r2SCAN meta-GGA run on AlAs4In3 (space group R-3m, #166), neutral As monovacancy (V_As) (next to 3 Al and 3 In), 32-atom cell (remark: doubtful) finished: near-Fermi-level density of states (DOS, window half-width ≈ 0.4 eV) = 0.354 states/eV per atom
HSE06 hybrid DFT run on Hf2N5Ti2V (space group R-3m, #166), P at the N position (P_N) (next to 6 Hf), 6.67% P (remark: doubtful: the cells may be in different spin or electronic states, so their differences needn't come from the stated change) finished: near-Fermi-level density of states (DOS, window half-width ≈ 0.4 eV) = 0.275 states/eV per atom
N12 run on MgLaCu (space group P-62m) finished: near-Fermi-level density of states (DOS, window half-width ≈ 0.4 eV) = 0.964 states/eV per atom
vdW-DF-cx run on BaCoLaMg2 (space group P4/mmm, #123) finished: near-Fermi-level density of states (DOS, window half-width ≈ 0.4 eV) = 0.754 states/eV per atom
vdW-DF run on Ge4SiTa3 (space group P-43m, #215) finished: near-Fermi-level density of states (DOS, window half-width ≈ 0.4 eV) = 0.854 states/eV per atom, highest Γ-point phonon frequency of the simulation cell = 268.8 cm-1
MS-B86bl run on AuMg3N (space group Pm-3m, #221), neutral Au-on-Mg antisite defect (Au_Mg), 40-atom cell finished: near-Fermi-level density of states (DOS, window half-width ≈ 0.4 eV) = 0.308 states/eV per atom
GGA-PBEsol run on Ba4LaO12Sn3 (space group Im-3m, #229) finished: near-Fermi-level density of states (DOS, window half-width ≈ 0.4 eV) = 0.621 states/eV per atom
rVV10 run on Pt2Se10Sn2Ta (space group P-3m1, #164), neutral Ta-on-Pt antisite defect (Ta_Pt), 45-atom cell finished: near-Fermi-level density of states (DOS, window half-width ≈ 0.4 eV) = 0.343 states/eV per atom
r2SCAN+D3(BJ) run on Ag3Al4Ba2Ga (space group C222, #21) finished: near-Fermi-level density of states (DOS, window half-width ≈ 0.4 eV) = 0.531 states/eV per atom
r2SCAN+SOC run on Ca2Ge4Pt3Ta (space group C222, #21) finished: near-Fermi-level density of states (DOS, window half-width ≈ 0.4 eV) = 0.382 states/eV per atom
vdW-DF2 run on TiCoAl4 (space group Amm2), neutral C interstitial, 36-atom cell finished: near-Fermi-level density of states (DOS, window half-width ≈ 0.4 eV) = 0.542 states/eV per atom
HSE06 hybrid DFT run on Cu15In4 (space group P4/mmm), Pd substituting for Cu (site 4 of 6), 6.67% Pd finished: near-Fermi-level density of states (DOS, window half-width ≈ 0.4 eV) = 0.244 states/eV per atom